[PBE0-D3(BJ) on r2SCAN+rVV10 geometries] amorphous SiBCN (hydrogen content 8 at.%, cell composition Si28B24N54C8H10), one HF molecule, site: bottleneck of one cell, ring atoms: 5 Si, 4 B, 1 C, 8 N, center to nearest atom of undisturbed glass: 1.73 Å, closest contact: F–H 1.79 Å (remark: not checked against measurements; the glass is a bond-switching model; for the intact gas, which may also react with the glass): barrier to permeation (highest point of the easiest path through the glass, relative to the free gas) = -0.09 eV, barrier to diffusion (highest point of the easiest path through the glass, relative to the lowest site) = 0.73 eV